Within harmonic transition-state theory on RPBE//rev-vdW-DF2, bond scission in adsorbed N₂H₄ to give 2 NH₂* on Mo(111) is found to have a log10 of the forward rate constant in s⁻¹ (200 °C) of 11.0, a log10 of the forward rate constant in s⁻¹ (300 °C) of 11.5, a log10 of the forward rate constant in s⁻¹ (400 °C) of 11.8, a log10 of the backward rate constant in s⁻¹ (300 °C, per site at unit coverages) of -14.7 and a log10 of the reaction probability per collision from the gas (300 °C) of -0.2.